PBEsol on r2SCAN geometries gives beryllium impurity atoms dissolved in TaN (tantalum nitride) in #189 (Δμ_i ≤ 0 and vacancy E_f ≥ 0 as the only bounds on the rich limits, no limits from other compounds) (remark: not checked against measurements; may not be converged with the cell's size; this route is in doubt) an equilibrium activation energy of diffusion as an interstitial, from its most stable site (Ta-rich) of 3.54 eV and an equilibrium activation energy of diffusion as an interstitial, from its most stable site (N-rich) of 6.23 eV.